amorphous InGaZnO4, In atom (bonded to 5 O and 1 H; to 6 O without the defect; 1.83 Å from the defect) at an O vacancy holding one H (charge -1; as H on metal; the missing O was bonded to 3 In and 1 Zn; nearest metals In at 2.1 Å, In at 2.1 Å, In at 2.4 Å, Zn at 2.4 Å and Zn at 3.0 Å) by HSE06 on r²SCAN geometries (remark: such values missed their lab check, which had only other elements; a learned potential made the glass; it may ionize in a larger cell; metals trap two of the electrons, and in HSE06 such forms are almost never as stable as charge +1) => quadrupole coupling C_Q of ¹¹⁵In -295 MHz
a-In-Ga-O (cation ratio In:Ga = 1:1), In atom (bonded to 7 O; 3.31 Å from the defect) at an O vacancy (charge +2; the missing O was bonded to 2 In and 1 Ga; nearest metals In at 1.9 Å, In at 2.3 Å, Ga at 2.6 Å, Ga at 3.1 Å and In at 3.2 Å) by LAK on r²SCAN geometries (remark: such values missed their lab check, which had only other elements; a learned potential made the glass) => quadrupole coupling C_Q of ¹¹⁵In -99 MHz
a-InGaZnO (In:Ga:Zn = 10:1:1), In atom (bonded to 5 O at 2.06 to 2.19 Å), quenched sample no. 6, free of defects by r²SCAN with semicore states (remark: such values missed their lab check, which had only other elements; a learned potential made the glass; the sign means little, as η is near 1) => quadrupole coupling C_Q of ¹¹⁵In 141 MHz
a-InGaZnO (In:Ga:Zn = 5:1:6), In atom (bonded to 6 O; 3.86 Å from the defect) at an O vacancy holding one H (charge -1; as H on metal; the missing O was bonded to 4 Zn; nearest metals Zn at 1.8 Å, Zn at 1.9 Å, Zn at 2.1 Å, Zn at 2.1 Å and Ga at 3.5 Å) by r²SCAN (remark: such values missed their lab check, which had only other elements; a learned potential made the glass; it may ionize in a larger cell; metals trap two of the electrons, and in HSE06 such forms are almost never as stable as charge +1) => quadrupole coupling C_Q of ¹¹⁵In 162 MHz, field-gradient asymmetry η 0.69